Calculated properties

DFT-r2SCAN predicts that tetragonal ScInAl2N4 (P-4m2) has a lattice parameter along the a axis of 3.281 Å, a lattice parameter c of 9.359 Å, a volumetric mass density of 4.446 g/cc, an average nearest-neighbor distance of 1.971 Å, a shortest Sc–X distance (X in the first shell) of 2.085 Å and a largest Sc–ligand distance in the first coordination shell of 2.085 Å. LAK predicts that La2Pd2SnAs (P-6m2) has a DOS within ~0.2 eV of EF of 0.470 states/eV per atom. DFT-PBEsol predicts that tetragonal Mg4PdSn (I422) has a DOS within ~0.2 eV of EF of 0.429 states/eV per atom. DFT-HSE06 predicts that tetragonal InBN2 (P-4m2) (under uniaxial strain of +3% in the [001] direction) has a calculated smallest valence-to-conduction band gap at the same k-point of 1.726 eV. r2SCAN+rVV10 predicts that monoclinic Ge3Si6C (Cm) (under uniaxial strain of -3% in the [001] direction) has a volume of 18 Å3/atom. RPA@r2SCAN predicts that Ir5Ru3 (P4/mmm) has a formation energy of 0.0 eV/atom. DFT-r2SCAN gives orthorhombic ZrAg5 (Cmmm) (in the unit cell of ZrPd5) a DOS within ~0.2 eV of EF of 0.608 states/eV per atom. DFT-HSE06 predicts that L1₂-ordered Pt3Ag (under uniaxial strain of -1.6% in the [001] direction) (remark: without LO-TO splitting) has an ω_max(Γ) of 206 cm-1. PET-MAD-S 1.6 (machine-learned potential) predicts that orthorhombic TiMo3 (Immm) has a maximum zone-centre phonon frequency ω_max of the modelled cell of 271.0 cm-1. r2SCAN+D3(BJ) gives TaBiO5 (P4/n) an effective mass of electrons of 0.50 m0. DFT-PBEsol predicts that monoclinic SrGa2O4 (P2_1) (remark: doubtful) has a hole effective mass mh* harmonically averaged over directions of 1.629 m0. vdW-DF-cx predicts that monoclinic WP2 (under uniaxial strain of -1.5% in the [100] direction) has a DOS within ~0.2 eV of EF of 0.282 states/eV per atom. DFT-HSE06 predicts that rhombohedral Pb5S2Se2Te (R3m) (under uniaxial strain of -2% in the [0001] direction) has a calculated smallest valence-to-conduction band gap at the same k-point of 0.824 eV, an energy relative to the unstrained structure of 1.823 meV per atom and a uniaxial tensile stress (negative in compression) of -0.980 GPa. PET-OMAD-S (machine-learned potential) gives Ag3In3Te5Se (Cm) a formation energy of -0.2 eV/atom. DFT-PBEsol gives Cd6HgTe7 (R3m) (remark: doubtful: the gap is so narrow that the bands may be inverted) an effective mass of electrons of 0.03 m0. DFT-PBEsol gives monoclinic GaAl2InAs2PSb (Pm) a volume of 25 Å3/atom.